Simulation summary

We ran DFT-r2SCAN on barium perrhenate (BaRe2O8) in P31m, #157 and found that its static dielectric constant is 8.3.